Simulation summary

Task: estimate the rev-vdW-DF2//r2SCAN+rVV10 result for the reaction SiF4(g) → SiF3* + F* (dissociative adsorption) at the two atoms of one dimer (bare Si and bare Si) on Si(001) 2x1 (rest of the surface covered with H) (A_cell = 2.36 nm²) (remark: r2SCAN+rVV10 missed its lab check on barriers).
Answer: barrier height ΔE‡ referenced to the adsorbed reactant state 0.27 eV, TS energy relative to isolated reactants 0.03 eV, activation barrier for the reverse reaction 1.91 eV and overall ΔE‡ (greatest rise from any state to any that follows it) 0.27 eV

Task: estimate the RPBE//r2SCAN+rVV10 result for the reaction O-H* + (O)2WF4* → (O)3WF3* + HF (later ligand exchange; following O-H* + WF6 → O-WF5* + HF and then O-H* + O-WF5* → (O)2WF4* + HF; the grafted W is bonded to two O of the surface) on amorphous SiO2 with an areal OH density of 4.1 groups/nm² (in-plane supercell area 1.45 nm²) (remark: r2SCAN+rVV10 missed its lab check on barriers; a higher saddle may lie on the way; may be largely strain; one patch of a glass that a learned potential made).
Answer: activation energy 2.46 eV and energy barrier of the reverse surface reaction, from adsorbed products 0.09 eV

Q: What does r2SCAN+rVV10 give for the reaction O-H* + AlMe2(OiPr) → O-AlMe(OiPr)* + CH4 (first ligand exchange) on hydroxylated monoclinic HfO2(001), with 7.6 bridging OH per nm² (1.06 nm² cell) (remark: this method missed its lab check on barriers)?
A: The barrier height ΔE‡ referenced to the adsorbed reactant state is 0.76 eV, the TS energy relative to isolated reactants is -2.14 eV and the reverse energy barrier from the product state before desorption is 0.75 eV.

Task: estimate the HSE06-D3(BJ)//r2SCAN+rVV10 result for the etch step (*N)SnF3 + HCl(g) → *NH + SnClF3(g) (HCl breaking the last Sn-N back bond; once the site has reacted with 2 HF; Sn in place of the reacting Si atom; the site also has a dative bond to *NH; the site also has a dative bond to *NH2) on β-Si3N4(0001) with 6.0 NH2 and 6.0 NH per nm² (1.50 nm² cell) (remark: r2SCAN+rVV10 missed its lab check on barriers; a higher saddle may lie on the way; the saddle covers only a later part of the step).
Answer: ΔE‡ relative to the adsorbed reactants 0.88 eV, TS energy relative to isolated reactants 0.31 eV and ΔE_overall (maximum of later-state minus earlier-state energy, incl. desorption) 2.05 eV

Q: What does HSE06-D3(BJ)//r2SCAN+rVV10 give for the reaction Si-H* + Hf(NMe2)4 → Si-Hf(NMe2)3* + HNMe2 (ligand exchange on a hydrogen-ended surface) on (2×1)-reconstructed Si0.5Ge0.5(100) surface with each dimer atom capped by a single hydrogen atom (in-plane supercell area 1.22 nm²) (remark: not checked against measurements; a lower path may exist; one random arrangement of the alloy)?
A: The forward reaction barrier from the adsorbed state is 0.53 eV, the ETS relative to separated reactants is -0.30 eV, the energy barrier of the reverse surface reaction, from adsorbed products is 0.42 eV and the ΔE‡_overall, largest rise from any state to a subsequent one, desorption step included is 0.53 eV.

Q: What does rev-vdW-DF2//r2SCAN+rVV10 give for the reaction C5H14NSi* + H2O → SiMe3(NMe2) + OH* at a full inhibitor layer of (dimethylamino)trimethylsilane (bound by SiMe3(NMe2) → SiC5H14N* + ½ H2; 2.0 per nm²) on bare Mo(110) slab (in-plane cell area 1.54 nm²) (remark: r2SCAN+rVV10 missed its lab check on layers' densities and losses; includes a rearrangement of the surface)?
A: The transition-state energy relative to the adsorbed state is 0.52 eV.